Task: estimate the r²SCAN result for cubic La3Pd4Al4 (I-43m).
Answer: n(La 5d) per atom summed over filled states 2.0, normalized first moment of the occupied La 5d projected density of states about EF -2.13 eV, n(La 4f) per atom summed over filled states 0.2, normalized first moment of the occupied La 4f projected density of states about EF -1.80 eV, n(Pd 4d) per atom summed over filled states 9.3 and normalized first moment of the occupied Pd 4d projected density of states about EF -3.52 eV

Task: estimate the r²SCAN result for orthorhombic ordered Ba0.5Ca0.5Pd (Amm2).
Answer: n(Ba 5p) per atom summed over filled states 6.0, normalized first moment of the occupied Ba 5p projected density of states about EF -13.40 eV, n(Pd 4d) per atom summed over filled states 9.7 and normalized first moment of the occupied Pd 4d projected density of states about EF -2.46 eV

Q: What does r²SCAN give for orthorhombic PdInSn (Fmmm)?
A: The n(Sn 5s) per atom summed over filled states is 1.5, the normalized first moment of the occupied Sn 5s projected density of states about EF is -7.05 eV, the n(Sn 5p) per atom summed over filled states is 2.4 and the normalized first moment of the occupied Sn 5p projected density of states about EF is -3.59 eV.

Task: estimate the r2SCAN+U result for monoclinic ZnNiF4 (C2/c).
Answer: n(Zn 3d) per atom summed over filled states 10, centre of gravity of the occupied Zn 3d states with respect to the top of the valence band -3.16 eV, n(Ni 3d) per atom summed over filled states 8.1, centre of gravity of the occupied Ni 3d states with respect to the top of the valence band -1.58 eV, n(F 2p) per atom summed over filled states 5.8 and centre of gravity of the occupied F 2p states with respect to the top of the valence band -2.95 eV

Q: What does r²SCAN give for ScIr4Sn6 (I-42m)?
A: The n(Sn 5p) per atom summed over filled states is 2.6 and the normalized first moment of the occupied Sn 5p projected density of states about EF is -4.06 eV.

Task: estimate the r²SCAN result for cubic ScCu3 (Pm-3n).
Answer: n(Sc 3d) per atom summed over filled states 2.2, normalized first moment of the occupied Sc 3d projected density of states about EF -2.64 eV, n(Cu 3d) per atom summed over filled states 9.7 and normalized first moment of the occupied Cu 3d projected density of states about EF -3.53 eV

Task: estimate the r2SCAN+rVV10 result for orthorhombic Ba2AuHfSe5 (Cmc21).
Answer: n(Ba 5p) per atom summed over filled states 6.0, normalized first moment of the occupied Ba 5p projected density of states about EF -12.77 eV, n(Au 5d) per atom summed over filled states 9.5, normalized first moment of the occupied Au 5d projected density of states about EF -3.81 eV, n(Hf 5d) per atom summed over filled states 2.6 and n(Se 4p) per atom summed over filled states 4.9

Q: What does r²SCAN give for tetragonal Ni2CuGa2 (P4/mbm)?
A: The n(Ni 3d) per atom summed over filled states is 8.9, the normalized first moment of the occupied Ni 3d projected density of states about EF is -2.13 eV, the n(Cu 3d) per atom summed over filled states is 9.8, the normalized first moment of the occupied Cu 3d projected density of states about EF is -2.85 eV, the n(Ga 4s) per atom summed over filled states is 1.2 and the normalized first moment of the occupied Ga 4s projected density of states about EF is -7.45 eV.

Task: estimate the r²SCAN result for trigonal ZrCrAs2 (P-3m1).
Answer: n(Zr 4d) per atom summed over filled states 3.0, normalized first moment of the occupied Zr 4d projected density of states about EF -2.64 eV, n(Cr 3d) per atom summed over filled states 4.9, normalized first moment of the occupied Cr 3d projected density of states about EF -2.32 eV, n(As 4s) per atom summed over filled states 1.6 and normalized first moment of the occupied As 4s projected density of states about EF -11.26 eV

Q: What does r²SCAN give for Ba2ZnGa4Al3 (P-4m2)?
A: The n(Ba 5p) per atom summed over filled states is 5.9, the normalized first moment of the occupied Ba 5p projected density of states about EF is -13.43 eV, the n(Zn 3d) per atom summed over filled states is 10, the normalized first moment of the occupied Zn 3d projected density of states about EF is -7.30 eV, the n(Ga 4s) per atom summed over filled states is 1.2 and the normalized first moment of the occupied Ga 4s projected density of states about EF is -6.30 eV.

Q: What does r²SCAN give for hexagonal CaBi4Si3O13 (P63)?
A: The n(O 2p) per atom summed over filled states is 5.1 and the centre of gravity of the occupied O 2p states with respect to the top of the valence band is -2.76 eV.

Q: What does r2SCAN+U give for CuMnTaO6 (P42nm)?
A: The n(Cu 3d) per atom summed over filled states is 8.9, the centre of gravity of the occupied Cu 3d states with respect to the top of the valence band is -5.15 eV, the n(Mn 3d) per atom summed over filled states is 4.7, the centre of gravity of the occupied Mn 3d states with respect to the top of the valence band is -4.23 eV, the n(Ta 5d) per atom summed over filled states is 2.3 and the centre of gravity of the occupied Ta 5d states with respect to the top of the valence band is -4.19 eV.